Computed values

| formula | case | functional | remark | result |
|---|---|---|---|---|
| clean Si(111)-2×2 with adatoms | band of the symmetric Si-H stretch of SiH3 bonded to Si (2 modes per cell) at the reacting site after the step Si2H6(g) → SiH3* + SiH3* (at an adatom and the nearest rest atom (bare Si and bare Si)), 1.5 nm² cell | rev-vdW-DF2 | the product may have lower forms | harmonic wavenumber (intensity-weighted mean) 2125 cm-1 |
| low-cristobalite SiO₂(101) (single-silanol coverage: 4.9 nm⁻²) | band of the wag of NH2 bonded to Mo (mixed with the Mo-N stretch of NH2 bonded to Mo; one mode per cell) at the reacting site after the step O-MoCl4* + NH3 → O-MoCl3(NH2)* + HCl (earlier: MoCl5 binds at O-H and loses Cl as HCl), 1.6 nm² cell | rev-vdW-DF2 | such values missed their lab check in r2SCAN+rVV10; the product may have lower forms; less sure, as it couples to atoms that were held | harmonic wavenumber 705 cm-1 |